Simulation summary

Compound & Space group & Case & Functional & Remark & DOS within ~0.4 eV of E$_{F}$ [states/eV per atom] & E$_{strain}$ [meV atom⁻¹] & σ$_{uniaxial}$ (tensile > 0) [GPa] \\
\hline
trigonal Zr$_{3}$Mo$_{4}$CrN$_{8}$ & No. 156 & uniaxial [0001] strain of +0.8% & DFT-PBEsol & doubtful & 0.492 & 1.204 & 4.636 \\